Within r2SCAN meta-GGA, AuAg₂MgBa (space group Imm2) is found to have a quadrupole coupling size (Mg) of 1.26 MHz and a highest NQR line (Mg) of 0.377 MHz. CaCu3Rh4O12 (space group Im-3) was studied in r2SCAN meta-GGA, where its plasma frequency equals 1.23 eV, its rms Fermi velocity equals 1.00 ×10⁵ m/s, its resistivity times mean free path equals 35.5 ×10⁻¹⁶ Ω m² and its spin polarisation of current equals -100 %. Within r2SCAN meta-GGA, Ga₃ZnAg₂ (space group C2/m) is found to have a mean Bader charge (Ag) of -0.19 e, a mean Bader charge (Zn) of 0.11 e and a mean Bader charge (Ga) of 0.09 e. ZnAu₄MgSc₂ (space group R3̄m) was studied in r2SCAN meta-GGA, where its mean Bader basin volume (Sc) equals 10.4 Å³, its mean Bader basin volume (Mg) equals 5.7 Å³, its mean Bader basin volume (Au) equals 25.6 Å³ and its mean Bader basin volume (Zn) equals 13.7 Å³. PuI₂ (space group P6₃mc) was studied in r²SCAN+rVV10, where its plasma frequency equals 0.81 eV, its rms Fermi velocity equals 1.27 ×10⁵ m/s, its resistivity times mean free path equals 109 ×10⁻¹⁶ Ω m², its lowest plasma frequency equals 0.14 eV, its highest plasma frequency equals 0.99 eV and its resistivity times mean free path along best axis equals 74.0 ×10⁻¹⁶ Ω m². Within r²SCAN+U, SrCo₃P₃O₁₂ (space group Imma) is found to have a gap slope with pressure of -14.6 meV/GPa, a calculated gap slope with log volume of 1.71 eV, a calculated least direct gap slope with log volume of 1.70 eV, a log moment slope with log volume of 0.08 and a hydrostatic bulk modulus of 117 GPa. In₃Cu₂La₂ (space group C2/m) was studied in r2SCAN meta-GGA, where its electrons per atom (filled shells, In 5s) equals 1.1, its band centre from the Fermi level (filled shells, In 5s) equals -5.76 eV, its electrons per atom (filled shells, In 5p) equals 2.2 and its band centre from the Fermi level (filled shells, In 5p) equals -2.58 eV. Tl3Mg2CoF9 (space group P-3m1) was studied in r²SCAN+U, where its field gradient Vzz (Mg) equals 0.011 ×10²¹ V/m², its field gradient's asymmetry (Mg) equals 0.02, its quadrupole coupling size (Mg) equals 0.051 MHz, its highest NQR line (Mg) equals 0.015 MHz, its field gradient Vzz (Co) equals 8.96 ×10²¹ V/m² and its field gradient's asymmetry (Co) equals 0.00. Within r2SCAN meta-GGA, Ag₈Sb₅As₃S₁₆ (space group P1) is found to have a calculated least direct gap with spin-orbit coupling of 1.30 eV. IrCrLaO₆ (space group P3̄1c) was studied in r²SCAN+U, where its electron mass (in the ab plane) equals 3.6 m_e. HfRu4Ga3 (space group Pmmm) was studied in r2SCAN meta-GGA, where its absorption of a small sphere in water (400 to 700 nm) equals 11 μm²/μm³ and its absorption of a small sphere in water (700 to 1350 nm) equals 9.5 μm²/μm³. IrRh₂Mn (space group I4̄m2) was studied in r2SCAN meta-GGA, where its magnetic moment equals 0.0 μB/atom. Within r2SCAN meta-GGA, Ge2ON2 (space group Cmc21) is found to have an electrons per atom (filled shells, N 2p) of 4.4 and a band centre from the valence band top (filled shells, N 2p) of -2.87 eV. NpKCs₂O₅ (space group Immm) was studied in r2SCAN meta-GGA, where its volume equals 21 Å³/atom. Within r2SCAN meta-GGA, V₃Ta₃B₄ (space group Amm2) is found to have a mean interband ε2 from 800 to 2500 nm of 37. Within r²SCAN + SOC, NbSnO₄ (space group Cm) is found to have a valence spin splitting of 4 meV, a conduction spin splitting of 0.00 meV and a conduction spin splitting coefficient α of 0.08 eV Å. Within r²SCAN+rVV10, cadmium indium selenide (space group I4̄2m) is found to have an electrons per atom (filled shells, Cd 4d) of 10, a band centre from the valence band top (filled shells, Cd 4d) of -7.81 eV, an electrons per atom (filled shells, In 5s) of 1.0, a band centre from the valence band top (filled shells, In 5s) of -5.77 eV, an electrons per atom (filled shells, In 5p) of 1.6 and an electrons per atom (filled shells, Se 4p) of 4.7. CuMg4O5 (space group I4/mmm) was studied in r2SCAN meta-GGA, where its log moment slope with log volume equals 0.11 and its hydrostatic bulk modulus equals 172 GPa. Within r2SCAN meta-GGA, Rb2Pb(SeO3)2 (space group R-3m) is found to have an energy above hull of 0.0 meV/atom, a cohesive energy of 3.78 eV/atom, a density of 5.02 g/cm³ and a formation energy with spin-orbit coupling of -1.342 eV/atom. ε-Fe2N-type tungsten hemicarbide was studied in r2SCAN meta-GGA, where its interband ε2 (0.5 eV) equals 110, its interband ε2 (0.75 eV) equals 67, its interband ε2 (1 eV) equals 40, its interband ε2 (1.25 eV) equals 27, its interband ε2 (1.5 eV) equals 22 and its interband ε2 (2 eV) equals 19. Within r²SCAN+rVV10, BiIrLa₃O (space group P2₁/m) is found to have a mean interband ε2 from 800 to 2500 nm of 11. Within r²SCAN+rVV10, Tl2CuBr3Cl (space group Immm) is found to have a formation energy of -0.8 eV/atom. Within r2SCAN meta-GGA, ULi₈Se₆ (space group R3̄) is found to have an electrons per atom (filled shells, U 6d) of 2.4, an electrons per atom (filled shells, U 5f) of 2.7, a band centre from the valence band top (filled shells, U 5f) of -0.67 eV, an electrons per atom (filled shells, Se 4p) of 5.1 and a band centre from the valence band top (filled shells, Se 4p) of -2.21 eV. Within r²SCAN shifted to the HSE06 gap, Be₂KH₅ (space group C2) is found to have an onset of direct absorption at 1 per μm of 6.63 eV, a calculated onset above band gap of 0.81 eV, an onset of direct absorption at 10 per μm of 7.02 eV, a direct absorption at 589 nm of 0.00 per μm and an efficiency of an ideal solar cell 0.5 μm thick by direct absorption of 0.0 %.